Simulation summary

According to HSE06, one added water molecule (whole or as two hydroxyls) in amorphous In-Zn oxide (In:Zn = 1:2) (at a site beside a void where it rests at charge 0 as two hydroxyls, with O bonded to Zn at 2.07 Å, Zn at 2.09 Å, In at 2.19 Å, and O bonded to Zn at 2.17 Å, In at 2.20 Å, Zn at 2.21 Å, Fermi level at the conduction band minimum, against water vapour) (remark: a learned potential made the glass; not checked against measurements, and a related check on crystals missed; without dispersion; one site in one model) has a formation energy in charge state 0 of -0.74 eV.

At the r2SCAN level, H at the Σ9 symmetric tilt grain boundary with [1-10] tilt axis and (221) habit plane in fcc Cu (1 solute atom per 0.77 nm²) (remark: not checked against measurements) shows a surface segregation energy from an interstitial site in bulk Cu, solute at its most stable site on either fracture surface (negative if bound) of -0.81 eV.

According to a collision-limit estimate on CCSD(T)//PBE0-D3(BJ), the gas-phase reaction SiMe3(dmae) → SiMe3 + dmae (dmae: 2-dimethylaminoethoxo) (remark: not checked against measurements) has a log₁₀ of the upper-bound high-pressure-limit rate coefficient in s⁻¹ at 200 °C of -34.8, a log₁₀ of the upper-bound high-pressure-limit rate coefficient in s⁻¹ at 300 °C of -25.2 and a log₁₀ of the upper-bound high-pressure-limit rate coefficient in s⁻¹ at 400 °C of -18.4.

At the PBEsol ΔSCF on r2SCAN+rVV10 geometries level, a surface W atom (bonded to 10 W, and to Ti of the adsorbate; 0.1 Å below the adsorbate-free surface's top heavy atom; W-W 2.66 to 3.27 Å, W-adsorbate Ti 2.55 Å) beside the adsorbed product of the step Ti(NMe2)4 → Ti(NMe2)3* + NMe2* on adsorbate-free W(110) (at a coverage of 0.88/nm²) (remark: its lab check passed, but had no case like this; the product may have lower forms) shows a W 4f7/2 core-level binding energy relative to EF (calibrated against one experimental peak) of 30.78 eV and a W 4f7/2 chemical shift referenced to the substrate's own W 4f7/2 line of -0.61 eV.

At the r2SCAN level, N on O's site next to interstitial H in bixbyite In2O3 (Ia-3) (in its lowest form at each charge) (remark: the pair may not be bound; not checked against measurements) shows an Ω_rel for q = +3 with EF at the valence-band maximum of 13.4 Å³ and a relaxation volume of the defect with charge +3, electron chemical potential at the CBM of 29.6 Å³.

At the scalar-relativistic MP2 level, an isolated pair of neutral Ru and I atoms (lowest electronic state found, spin-unrestricted) (remark: unlike r2SCAN's) shows a net unpaired electron count at an internuclear distance of 0.45 Å of 1, a net unpaired electron count at an internuclear distance of 0.5 Å of 3, a net unpaired electron count at an internuclear distance of 1.2 Å of 3 and a net unpaired electron count at an internuclear distance of 1.6 Å of 1.

According to B2GP-PLYP-D3(BJ)//ωB97X-D3(BJ), gaseous GaMe2(SMe) (name: (methanethiolato)dimethylgallium) (remark: not checked against measurements) has a VIE of 8.80 eV, an adiabatic IE of 8.33 eV, an EA_ad of 0.10 eV and a vertical detachment energy (VDE) of the anion of 1.03 eV.

At the transition-state theory on rev-vdW-DF2//r2SCAN+rVV10 level, the reaction [C2H2N3]H* + HfCp(NMe2)3 → [C2H2N3]Hf(C5H5)(NMe2)2* + HNMe2 (HfCp(NMe2)3 = (cyclopentadienyl)tris(dimethylamido)hafnium) at a full inhibitor layer of 1,2,4-triazole (bound by triazole → C2H3N3*; 3.8 per nm²), less one molecule per cell, on clean ruthenium (0001) surface (1.57 nm² slab cell, gas phase at 10 Pa) (remark: not checked against measurements; an unconfirmed saddle; the separated products may be too high; with estimated vibrations) shows a log10(r_net / s⁻¹) per site at 150 °C, competing reactions neglected of 1.3, a log10(r_net / s⁻¹) per site at 250 °C, competing reactions neglected of -0.3 and a log10(r_net / s⁻¹) per site at 350 °C, competing reactions neglected of -1.3.

According to DLPNO-CCSD(T)/CBS//B3LYP-D4 plus ωB97M-V/SMD solvation, the aqueous reaction H3PO4 + Nb(O)(OH)2(NHNb(O)(OH)2) → P(O)(OH)2(ONb(O)(OH)2) + Nb(O)(OH)2(NH2) (1 M in pure H2O, no dissociation, no explicit solvent waters) (remark: checked against only a few measurements) has a reaction free energy at 25 °C of -80.7 kJ mol⁻¹.

According to HSE06, Si on S's site in free-standing monolayer 2H-MoS2 (remark: such values missed their lab check) has a (0/−1) thermodynamic transition level above the valence band edge of 1.05 eV, a (0/−1) thermodynamic transition level below the conduction band edge of 1.17 eV, a Fermi-level position of the 0/-1 charge-state transition, with the vacuum level as zero of -5.32 eV, a (−1/−2) thermodynamic transition level above the valence band edge of 2.65 eV, a (−1/−2) thermodynamic transition level below the conduction band edge of -0.43 eV and a Fermi-level position of the -1/-2 charge-state transition, with the vacuum level as zero of -3.73 eV.

According to LC-ωPBE-D3(BJ)/SMD//B3LYP-D4, the aqueous cleavage of the Si-O bond of Si(CH3)3-OSiH3 (a cluster model of a low-k organosilicate) by HF with HCl (3 further explicit waters, etchant at 1 mol/L, its parts already together, direct path with no adduct) (remark: this method missed its lab check; the change with temperature is unreliable) has a log10 of the Eyring rate constant per bond (s⁻¹) at 80 °C and 1 M preassociated etchant of -1.0.

According to PBE0-D4//rev-vdW-DF2, solid Pd(C8H8F6NO2)2 (C8H8F6NO2 has SMILES COCCN=C(C=C([O-])C(F)(F)F)C(F)(F)F) (molecular solid, space group P-1, 2 f.u. per primitive cell, ordered approximation to the disordered crystal) (remark: the same calculation in rev-vdW-DF2 missed its lab check on differences between like compounds) has an E_sub (no ZPE or thermal corrections) of 117.4 kJ mol⁻¹, an enthalpy of sublimation at 298 K, estimated as the static sublimation energy minus 2RT of 112.5 kJ mol⁻¹ and a D4 dispersion contribution to the static sublimation energy of 138.0 kJ mol⁻¹.

According to ωB97M-V/C-PCM//B3LYP-D4, the aqueous cleavage of the Ge-H bond of Ge(SiH3)2(OH)-H (a cluster model of SiGe) by HF (3 further explicit waters, etchant at 1 mol/L, associative path) (remark: this method missed its lab check) has a G(reactant complex) − G(separated reactants) at 25 °C of 18.0 kJ mol⁻¹, a Gibbs free energy of the first transition state (Ge-F bond formation and 4 H transfers) relative to the separated reactants at 25 °C of 69.3 kJ mol⁻¹, a ΔG(separated reactants → intermediate adduct) at 25 °C of 2.3 kJ mol⁻¹, a G_TS2 − ΣG(isolated reactants) at 25 °C (cleavage of the Ge–H bond accompanied by 4 H transfers) of 133.0 kJ mol⁻¹ and a G_rel of the product complex (25 °C, reference: infinitely separated reactants) of -5.5 kJ mol⁻¹.

According to r2SCAN, Si substituting for Cu at the metastable form of the coincidence interface of Al-terminated θ-CuAl2(001) with Ta-terminated WC-type TaN(0001) (most open Cu site, solute density 1/1.08 nm⁻², coincidence cell 3:15, twist 15°, ε(TaN) = 0.1%, -3.7%) (remark: not checked against measurements; an idealized interface, with no sites tried inside the TaN; the clean interface may be only metastable) has a ΔE_seg from a substitutional site in bulk CuAl2 (negative = attractive) of -1.27 eV.

At the r2SCAN+rVV10//rev-vdW-DF2 level, CH3CH2CH2 adsorbed on Ni-terminated δ-Ni2Si(100) (axes b < a < c) (remark: the same calculation in rev-vdW-DF2 missed its lab check) shows an E_form using CH4 gas and H2 gas as references of 1.53 eV.

According to r2SCAN+rVV10, the etch step Cl2(g) → Cl (on 1 Hf and 1 O) + Cl (on 2 Hf) (Cl2 breaking its Cl-Cl bond) on bare monoclinic HfO2(001) (1.06 nm² cell) (remark: the saddle covers only a later part of the step; the saddle may be that of another motion; the surface is metastable, as it has a lower form) has a change in activation energy on including zero-point energy, with the barrier taken from the path's initial configuration of -0.01 eV and a ZPVE correction to the saddle-point energy relative to isolated reactants of 0.01 eV.

At the LAK + Landauer transport level, the Cl-substituted Σ5 (310)[001] STGB (Ru site) of CsCl-type RuAl (areal solute density 3.55 atoms/nm²) (remark: the same calculation in r2SCAN missed its lab check on pure metals' clean boundaries) shows a change in specific resistance relative to the clean grain boundary of 0.12 fΩ m², a Sharvin-corrected specific resistance of 2.67 fΩ m², an average probability of electron reflection of 77.7 % and an area-normalised Landauer conductance, G/A of 0.2903 ×10¹⁵ S/m².

According to B2GP-PLYP-D3(BJ)//ωB97X-D3(BJ), the gas-phase dissociative ionization e⁻ + GaMe(NiPr2) → GaMe⁺ + NiPr2 + 2 e⁻ (remark: not checked against measurements) has a reaction threshold energy from thermochemistry at 0 K of 9.36 eV.

According to PBEsol, a carbon interstitial in PtAl (P2_13) (remark: not checked against measurements; may not be converged with the cell's size) has a ΔEf relative to the most stable C site (Pt-rich limit set by E_f = 0 for a native defect) of 0.15 eV, a ΔEf relative to the most stable C site (Al-rich limit set by E_f = 0 for a native defect) of 0.28 eV and a formation energy above that of the most favorable C site, for chemical potentials at the middle of their allowed range of 0.00 eV.

According to r2SCAN-D4//ωB97X-D3(BJ), gas-phase AsH3 fragmenting into AsH2 and atomic hydrogen (remark: not checked against measurements) has a BDE at 0 K of 3.06 eV.

According to r2SCAN + a Boltzmann size-effect model, LiPt (P-6m2) ((11-20) top surface, current in that plane and perpendicular to [0001], single crystal with fully diffuse surfaces) (remark: not checked against measurements; its bulk resistivity comes from a calculation that missed its lab check) has a resistivity of a 5 nm wide square wire at 295 K of 15.1 μΩ cm, a resistivity of a 10 nm wide square wire at 295 K of 9.14 μΩ cm and a resistivity of a 20 nm wide square wire at 295 K of 6.10 μΩ cm.

According to a collision-limit estimate on PBE0-D3(BJ), the gas-phase reaction TiCl3(SMe) → TiCl3 + SMe (remark: not checked against measurements) has a log₁₀ of the upper-bound high-pressure-limit rate coefficient in s⁻¹ at 200 °C of -10.4, a log₁₀ of the upper-bound high-pressure-limit rate coefficient in s⁻¹ at 300 °C of -5.6 and a log₁₀ of the upper-bound high-pressure-limit rate coefficient in s⁻¹ at 400 °C of -2.1.

At the rev-vdW-DF2 level, the elementary step cyclo[C(CH2CH3)(SiI3)CHCHCHCH]* → C5H4Et* + SiI3* on CsCl-type RuSi(110) (Ru/Si termination) (remark: this method missed its lab check; a lower path, on which other bonds change too, may exist; only an estimate, as no saddle converged) shows a forward activation barrier from the adsorbed reactant of 0.58 eV and a saddle-point energy with respect to the gaseous reactant of -0.84 eV.

At the ωB97M(2)//PBE0-D3(BJ) level, the gas-phase reaction AlH2(nPr) → AlH3 + propene (remark: the same calculation in ωB97M-V missed its lab check; the saddle lies below the separated products) shows a single-step enthalpy barrier at 298 K of 110.1 kJ mol⁻¹.